Computed values

Task: estimate the LDA result for Cs3YBr6 [No. 225] (at a pressure of 1.5 GPa) (remark: doubtful).
Answer: direction-averaged hole mass mh (harmonic mean) 2.012 mₑ

Task: estimate the LDA result for CdI2-type HfS2 (-2% uniaxial deformation along [1-100]).
Answer: direction-averaged hole mass mh (harmonic mean) 0.538 mₑ